At the r²SCAN+rVV10 level, Lu2Y2C3 (Cmmm) shows a density of 7.52 g/cm³, an energy above competing phases of 94 meV/atom, a cohesive energy of 6.26 eV/atom and a states at Fermi level of 0.48 per eV per atom.
According to DFT-r2SCAN, Ni10Zn8PbTe2 (I4/mmm) has a density of 8.83 g/cm³, a cohesive energy of 3.33 eV/atom and a states at Fermi level of 0.369 per eV per atom.